r2SCAN ΔSCF predicts that an In atom (with a share of the trapped electrons; neighbours O at 2.10, 2.26, 2.31, 2.42 and 2.53 Å; nearest metal Zn at 2.70 Å; 2.94 Å from the defect) at interstitial H (charge -1; as a hydroxyl; nearest metals Zn at 2.5 Å, In at 2.9 Å, Ga at 3.3 Å, Ga at 3.4 Å and Zn at 3.6 Å) in amorphous InGaZnO4 with a low mass density of 4.75 g cm⁻³ (remark: not checked against measurements; a learned potential made the glass; it may ionize in a larger cell; metals trap two of the electrons, and in HSE06 such forms are almost never as stable as charge +1; without the cell's charged background, about 0.2 eV higher per unit of positive charge) has an In 3d binding energy relative to the average for indium in the defect-free film of -0.66 eV.